Calculated properties

Q: What does WC give for Au (Fm-3m)?
A: The density of states within about 0.2 eV of the Fermi level is 0.278 states/eV per atom and the mean Fermi velocity is 13.76 10⁵ m/s.